Simulation summary

Sr2HfS4 (space group Pbam) / mBEEF (remark: doubtful: it includes the strain energy of another functional's geometry) / formation energy per atom -2.1 eV/atom
Zn2Pd3Pt3 (space group Pmmm) / AM05 (remark: doubtful: it includes the strain energy of another functional's geometry) / formation energy per atom -0.3 eV/atom
Mg6S5Se (space group C222) / DFT-r2SCAN / formation energy per atom -1.6 eV/atom
Hf10Al6N (space group P-31m) / DFT-r2SCAN / formation energy per atom -0.6 eV/atom
NaLi2YP2 (space group P-3m1) / DFT-PBEsol / formation energy per atom -0.9 eV/atom
MoPtCo6 (space group P4/mmm) / DFT (LDA) (remark: doubtful: it includes the strain energy of another functional's geometry) / formation energy per atom 0.0 eV/atom
Cu2HgGeS4 (space group Ama2) / DFT-PBEsol / formation energy per atom -0.3 eV/atom
Zr2NiBiP (space group P6_3/mmc) / MACE-MPA-0 (machine-learned potential) / formation energy per atom -0.8 eV/atom
ErFeGa5 (space group P4/mmm) / DFT-PBEsol / formation energy per atom -0.4 eV/atom
C2H6Hg (space group P21/c) / vdW-DF3-opt2 / formation energy per atom 0.0 eV/atom
NiAuCu2In8 (space group I4/mmm) / AM05 (remark: doubtful: it includes the strain energy of another functional's geometry) / formation energy per atom 0.0 eV/atom
Pd3Zn (space group Fm-3m) / SCAN+rVV10 / formation energy per atom -0.3 eV/atom